## rutile SnO₂ (P4₂/mnm, tetragonal), C at the O position, charge -1, 1 unpaired electron
r²SCAN results
on-site force constant of C (softest direction): 4.6 eV/Å²
on-site force constant of C (intermediate direction): 20.8 eV/Å²
on-site force constant of C (stiffest direction): 33.4 eV/Å²